With MACE-MPA-0 (machine-learned potential), we obtain for ZrHfGe2S8 (Immm) (remark: without LO-TO splitting) a top zone-centre optical mode of 352 cm^-1.